crystal & symmetry & system & theory & remark & result \\
\hline
Fe$_3$Co$_3$Ni & I4mm & - & HSE06 & - & electronic density of states near the Fermi level (within about 0.2 eV) 0.465 states/eV per atom; spin polarization near the Fermi level -60.24 %; largest local spin magnetic moment μ$_{spin}$ 3.139 μ_B \\
Cu2STe & I-42d & - & r2SCAN+rVV10 & - & calculated electronic band gap 0.00 eV \\
Ga2B2N3P & R3m & - & PET-OMAD-S (machine-learned potential) & - & polycrystalline shear modulus in the Voigt-Reuss-Hill approximation 72.30 GPa; E$_{Hill}$ 193.0 GPa; elastic stiffness constant C$_{11}$ 257.0 GPa; elastic stiffness constant C$_{12}$ 190.4 GPa; elastic stiffness constant C$_{13}$ 93.59 GPa; elastic stiffness constant C$_{33}$ 503.7 GPa \\
KVCl$_6$ & F$\bar{4}$3m & - & HSE06 & - & unit-cell parameter a 9.881 Å; density 2.084 g/cm³; ⟨d$_{NN}$⟩ 2.403 Å; minimum first-shell coordination distance d$_{min}$ of K 3.501 Å; maximum first-shell K–neighbour separation r$_{max}$ 3.501 Å \\
BeCu$_2$GeS$_4$ & I$\bar{4}$ & -1.5% biaxial strain in the (001) plane & MGGAC & - & 50th-percentile optical transition energy 6.392 eV \\
CaLa$_2$RhO$_6$ & R$\bar{3}$ & -0.75% biaxial strain in the (0001) plane & PBEsol & - & magnetic moment 0.10 μ_B/atom \\
ordered FeCoPd$_2$As$_{1.5}$P$_{0.5}$ & Fmm2 & +2.4% shear strain between [010] and [001] & HSE06 & - & electronic density of states near the Fermi level (within about 0.4 eV) 0.396 states/eV per atom; strain-induced change in total energy 0.952 meV/atom; shear stress 0.937 GPa \\
FePd$_7$ & Fm$\bar{3}$m & - & r2SCAN & - & electronic density of states near the Fermi level (within about 0.2 eV) 1.031 states/eV per atom; spin polarization near the Fermi level -58.76 %; polycrystalline shear modulus in the Voigt-Reuss-Hill approximation 63.31 GPa; E$_{Hill}$ 170.5 GPa; elastic stiffness constant C$_{11}$ 237.7 GPa; elastic stiffness constant C$_{12}$ 158.9 GPa \\
ordered Mg$_{0.5}$Cd$_{0.5}$B$_2$ & Cm & - & PBEsol & - & average volume per atom 10.1 Å³/atom \\
CTe2 & Pbcn & +2.4% biaxial strain in the (001) plane & PET-OMAD-S+D3(BJ) (machine-learned potential) & - & average volume per atom 25.8 Å³/atom \\
RuSb & Pnma & +1.6% biaxial strain in the (010) plane & CHGNet 0.3.0 (machine-learned potential) & doubtful: it relaxed to a cell whose proportions differ from the given one's by over 8% & strain-induced change in total energy 1.874 meV/atom; ⟨σ$_∥$⟩ (tension positive) 1.008 GPa \\
NiCo$_2$Ge$_2$ & Pmma & - & WC & - & electronic density of states near the Fermi level (within about 0.2 eV) 0.687 states/eV per atom \\